compound, space group, functional, remark, mixing energy relative to Pd and Rh in the Fm-3m structure [meV per atom]
PdRh3, Pm-3m, LDA, doubtful: it includes the strain energy of another functional's geometry, 88.63